Computed values

Cd6SSe5 (P3m1), v_{Cd}^{0} defect (site 2 of 6), 36-atom host supercell
functional: PBEsol
remark: doubtful: the moment doesn't fit the electron count, so bands are partly filled on this k-mesh
net spin moment of the cell: 0.775 μB
largest spin moment on one atom: 0.076 μB

Na2PtH6 (Fm-3m), Pb_{Na} defect, substituted fraction x = 1/8
functional: LAK
remark: doubtful
net spin moment of the cell: 0.333 μB
largest spin moment on one atom: 0.030 μB

Cd3ZnSeTe3 (R3m), Sb substituting for Te (next to 1 Cd and 3 Zn), 1 in 12
functional: WC
remark: doubtful
net spin moment of the cell: 0.010 μB
largest spin moment on one atom: 0.001 μB

matlockite-type BaFCl, S_{Cl} defect, substituted fraction x = 1/8
functional: PBE
net spin moment of the cell: 1 μB

ordered Hf0.5Ti0.5O2 (P21212), Nb_{Ti} defect, substituted fraction x = 1/4
functional: LDA+U
net spin moment of the cell: 1 μB
largest spin moment on one atom: 0.457 μB

MoSeTe, Mo_{Se}^{0} defect in a sheet, 36-atom host supercell
functional: LDA
net spin moment of the cell: 2 μB
largest spin moment on one atom: 1.312 μB

corundum-type dithallium trioxide, v_{Tl}^{0} defect, 30-atom host supercell
functional: PBE
remark: doubtful: the moment doesn't fit the electron count, so bands are partly filled on this k-mesh
net spin moment of the cell: 3.125 μB
largest spin moment on one atom: 0.514 μB

Si2C3 (I-4m2), B substituting for C (site 4 of 4), 1 in 30
functional: PBE+D3(BJ)
remark: doubtful
net spin moment of the cell: 0.340 μB
largest spin moment on one atom: 0.083 μB

ordered AlSb0.25As0.75 (P-42m), Al_{As}^{0} defect (site 2 of 2), +1.5% biaxial strain in the (001) plane, 64-atom supercell
functional: HSE06
remark: doubtful
net spin moment of the cell: 2 μB

MgNiO2 (C2/m), neutral Ni vacancy (site 2 of 2), 24-atom cell
functional: r2SCAN+rVV10
net spin moment of the cell: 8 μB
largest spin moment on one atom: 1.627 μB

rutile germanium(IV) oxide, Bi_{Ge} defect, substituted fraction x = 1/8
functional: PBEsol
remark: doubtful
net spin moment of the cell: 0.111 μB
largest spin moment on one atom: 0.027 μB

ScInSi2O7 (C2), neutral Sc interstitial, 33-atom cell
functional: r2SCAN
net spin moment of the cell: 1 μB
largest spin moment on one atom: 0.268 μB

ordered Hf0.75Zr0.25O2 (P-42m), Y_{Zr} defect, substituted fraction x = 1/4
functional: PBEsol
remark: doubtful: the moment doesn't fit the electron count, so bands are partly filled on this k-mesh
net spin moment of the cell: 0.779 μB
largest spin moment on one atom: 0.029 μB

LuH3O3 (P63), Ti_{Lu} defect, substituted fraction x = 1/4
functional: r2SCAN
net spin moment of the cell: 1 μB
largest spin moment on one atom: 0.922 μB

GeSi3O8 (C2), neutral Si vacancy (site 1 of 2), 24-atom cell
functional: PW91
net spin moment of the cell: 4 μB
largest spin moment on one atom: 0.587 μB

fluorite calcium difluoride, S_{F} defect, substituted fraction x = 1/16
functional: optB88-vdW
net spin moment of the cell: 1 μB
largest spin moment on one atom: 0.682 μB

Al2NP (R3m), Ge_{P} defect, dopant: Ge, 25%
functional: r2SCAN
remark: doubtful
net spin moment of the cell: 0.136 μB
largest spin moment on one atom: 0.023 μB

sodium hydride (NaH) (Fm-3m), v_{Na}^{0} defect, 32-atom host supercell
functional: PBEsol
net spin moment of the cell: 1 μB
largest spin moment on one atom: 0.037 μB

TiSiN2O (Cc), neutral N vacancy (next to 2 Si and 1 Ti), 30-atom cell
functional: r2SCAN
net spin moment of the cell: 1 μB
largest spin moment on one atom: 0.292 μB

ZrS2, As substituting for S in a sheet, under +1% of biaxial strain in its plane, 12.5% As
functional: PBE
remark: doubtful: the moment doesn't fit the electron count, so bands are partly filled on this k-mesh
net spin moment of the cell: 0.750 μB
largest spin moment on one atom: 0.239 μB

cesium hexachlororhenate(IV) (Cs2ReCl6) (Fm-3m), S_{Cl} defect, substituted fraction x = 1/24
functional: rSCAN
net spin moment of the cell: 11 μB
largest spin moment on one atom: 2.433 μB

ordered Ge0.5Si0.5O2 (Pmn21), N_{O} defect (next to 1 Ge and 2 Si), dopant: N, 12.5%
functional: PBEsol
net spin moment of the cell: 1 μB
largest spin moment on one atom: 0.563 μB

ordered Sn0.25Ge0.25Si0.5O2 (Cmm2), H_{O} defect (next to 1 Ge, 1 Si and 1 Sn), dopant: H, 6.25%
functional: PBEsol
remark: doubtful
net spin moment of the cell: 0.117 μB
largest spin moment on one atom: 0.030 μB

SiC (Imm2), neutral Si vacancy, under -3% of biaxial strain in the (110) plane, 32-atom cell
functional: PBEsol
remark: doubtful
net spin moment of the cell: 2.001 μB